Computed values

bismuth orthotantalate (space group I41/a, No. 88)
functional: PBEsol
relative energy vs. the Cmmm polymorph: -105.1 meV atom⁻¹

CoFe (space group R-3m, No. 166)
functional: r2SCAN
remark: doubtful: it includes the strain energy of another functional's geometry
relative energy vs. the Cmmm polymorph: 140.4 meV atom⁻¹

Nb2O5 (space group Pbam)
functional: SevenNet-0 (machine-learned potential)
relative energy vs. the Cmmm polymorph: 30.18 meV atom⁻¹